Simulation summary

SnZnTe2 (space group P6_3mc, no. 186); r2SCAN; theoretical minimum direct band gap: 0.679 eV
NiAuCuIn (space group P4_222, no. 93); HSE06; DOS near EF (about ±0.4 eV): 0.282 states/eV per atom
Cs3NaS4 (space group Immm, no. 71); MS2; direction-averaged hole mass mh (harmonic mean): 1.390 mₑ
CO2 (space group Pbcn, no. 60); B1WC; theoretical electronic band gap: 8.31 eV
Zr3Nb3Ge2Si (space group P-62m, no. 189); SevenNet-0 (machine-learned potential); G_VRH: 37.91 GPa; modulus of elasticity (Hill average): 104.9 GPa; single-crystal elastic constant C11: 202.8 GPa; single-crystal elastic constant C12: 130.3 GPa; single-crystal elastic constant C13: 121.6 GPa; single-crystal elastic constant C33: 199.8 GPa
Ga6AlAsSb6 (space group R3m, no. 160); vdW-DF2 (remark: doubtful: it includes the strain energy of another functional's geometry); E_f: -0.15 eV/atom
CrMn2Ir3 (space group Amm2); MACE-MPA-0 (machine-learned potential); bulk elastic modulus: 191 GPa
TlInB2O6 (space group R-3, no. 148), (11-20) in-plane biaxial strain of -3%; PET-OMAD-S (machine-learned potential); strain energy: 13.95 meV per atom; mean in-plane stress σ∥ (positive = tensile): -6.994 GPa
MoTiCSi (space group R3m); r2SCAN; volume: 13.1 Å3/atom
MgZr3O (space group Cmcm); r2SCAN; bulk elastic modulus: 109 GPa
LaY2O4 (space group Cmcm, no. 63); MACE-MPA-0 (machine-learned potential); volume: 15.1 Å3/atom
KP3O8 (space group C2/m, no. 12); r2SCAN; onset energy of strong light absorption (abs. coeff. 10/μm): 7.600 eV; optical reflectance for 589 nm light: 5.652 %; n at 589 nm: 1.624; imaginary part of the refractive index at 589 nm: 0.000; n at 193 nm: 1.850; imaginary part of the refractive index at 193 nm: 0.033
ZrTi3B2 (space group P-1, no. 2), (100) in-plane biaxial strain of +0.75%; PET-MAD-S 1.6 (machine-learned potential); strain energy: 1.333 meV per atom; mean in-plane stress σ∥ (positive = tensile): 2.010 GPa
LaTaO4 (space group I4_1/amd, no. 141); MACE-MPA-0 (machine-learned potential); bulk elastic modulus: 111 GPa
Mn3Ag2 (space group I4/mmm, no. 139); PBEsol (remark: doubtful); single-crystal elastic constant C13: 90.44 GPa; single-crystal elastic constant C33: 182.3 GPa; single-crystal elastic constant C44: 66.57 GPa; largest on-site spin moment: 2.815 μB; VRH Poisson's ratio: 0.295; longitudinal sound speed in the polycrystalline material: 4.749 km/s
PF3 (space group P6_3mc, no. 186), under 4 GPa; LDA; volume: 12.2 Å3/atom
Lu6Al2O (space group Fm-3m), on the lattice of Lu6In2O; r2SCAN; DOS near EF (about ±0.2 eV): 0.810 states/eV per atom
BaSrHf2O6 (space group P4/mmm, no. 123); PBEsol; volume: 14.0 Å3/atom
HfNiGa (space group P-62m, no. 189), (0001) in-plane biaxial strain of -1.5%; r2SCAN; lattice parameter a: 6.714 Å; c-axis lattice parameter: 3.449 Å; theoretical density: 11.36 g/cm3; avg. NN distance rNN: 2.538 Å; minimum first-shell distance around Ni: 2.444 Å; longest Ni bond length in the first coordination shell: 2.725 Å
Ga5AlN2As4 (space group P3m1, no. 156); r2SCAN; volume: 18.8 Å3/atom
Ni3Sn2Sb (space group Cmcm, no. 63); r2SCAN; volume: 17.0 Å3/atom
Rh2Co3 (space group I4/mmm); MACE-MPA-0 (machine-learned potential) (remark: without LO-TO splitting); ω_max(Γ): 228 cm^-1
IrCo3Ru (space group R3m, no. 160); PBEsol (remark: doubtful); DOS near EF (about ±0.2 eV): 1.379 states/eV per atom
C12H12N2Te2 (space group P-1, no. 2), under 2 GPa; r²SCAN+D3(BJ); direction-averaged hole mass mh (harmonic mean): 0.927 mₑ